Simulation summary

Task: estimate the r2SCAN meta-GGA result for As2 Ba3 Hg1 K2 S2 (P3̄m1, trigonal).
Answer: volume 34 Å³/atom

Task: estimate the r2SCAN meta-GGA result for Al6 Cu3 Li3 S13 Se1 Zn2 (P1, triclinic).
Answer: volume 19 Å³/atom